Calculated properties

[DFT (r2SCAN)] Pd3PtSiGe3 (space group Pm, monoclinic), neutral vacancy on the silicon sublattice, periodic cell with 32 atoms: density of states within about 0.4 eV of the Fermi energy = 0.265 states/eV per atom
[DFT (r2SCAN)] SnMn3 (space group P6_3/mmc, hexagonal), (0001) facet, 4.2 Å thick film: density of states within about 0.2 eV of the Fermi energy = 0.826 states/eV per atom, DOS spin polarization near E_F = -42.22 %, largest single-site spin moment (m_max) = 3.490 μB
[DFT (LDA)] Ag, (111) facet, 7.2 Å thick film (remark: doubtful: it includes the strain energy of another functional's geometry): surface energy per unit area = 1.18 J m⁻² [experiment: Ag (Fm-3m): mean surface energy = 1.14 J/m² (crystal-vapor)]
[DFT-PBEsol] PtCs2Cl5F (space group I4mm, tetragonal): polycrystalline shear wave velocity = 1.239 km s⁻¹, Debye temperature from elastic constants = 134.2 K